## interstitial C at the (011) twin boundary in MnP-type NiSi, 1.51 solute atoms per nm²
r2SCAN results
remark: not checked against measurements
ΔE_seg, most stable site, referenced to the like site in bulk NiSi (negative for binding): -0.66 eV